Calculated properties

| crystal | system | method | remark | lg of the substrate-to-substrate uptake rate ratio, W(110) divided by Si3N4, T = 250 °C | lg of the substrate-to-substrate uptake rate ratio, W(110) divided by Si3N4, T = 400 °C |
|---|---|---|---|---|---|
| clean W(110) vs. a-Si3N4, σ(NH2) = 4.3 nm⁻², σ(NH) = 4.3 nm⁻² | initial uptake of MoCl5 after the inhibitor iodoethane (100 Pa; a layer with a one-molecule gap in each cell wherever it stays), p_precursor = 10 Pa | transition-state theory on rev-vdW-DF2//r2SCAN+rVV10 (no better than guessing on published processes) | this method missed its lab check on sticking probabilities; first steps on ideal surfaces, not a film's selectivity; one patch of a glass that a learned potential made; the slab has a lower form; this approach missed its lab check on selectivity; uptake on Si3N4 may be too high; uptake on W(110) may be too high | 0.0 | 0.5 |